First-principles data

r2SCAN gives the Cd 3d photoelectron line of CdMgTe<sub>2</sub> (I-42d) (reference: cadmium, in space group 194) an electron binding energy with the valence band edge E<sub>v</sub> taken as zero of 404.43 eV, a BE shift of -0.77 eV, an initial-state shift of -1.69 eV and a screening contribution to the core-level shift of 0.93 eV.
r2SCAN gives CrGaPdO<sub>6</sub> (P4<sub>2</sub>nm) (remark: may be too low, without LO-TO splitting) an ω<sub>max</sub> of 753 cm^-1.